First-principles data

V2NiRh5 intermetallic (I4/mmm), neutral Rh vacancy defect, Wyckoff position 2b (0, 0, 0.5), in the Rh-rich limit
functional: r2SCAN meta-GGA
ΔEf: 2.50 eV

lanthanum copper magnesium sulfide LaCuMgS3 (P21/m), (101) facet, outermost layer S, subsurface Mg
functional: r2SCAN meta-GGA
surface energy σ: 0.80 J/m2